First-principles data

formula & theory & refractive index n & linear birefringence \\
\hline
double perovskite La2MgTiO6 & r2SCAN+U, of the electrons alone, at long wavelengths & 2.182 & 0.033 \\